K3GaI6 (Cmc21) was studied in DFT-r2SCAN, where its compression modulus equals 5 GPa.
NaSbSe2 (R-3m) was studied in r2SCAN+rVV10, where its compression modulus equals 42 GPa.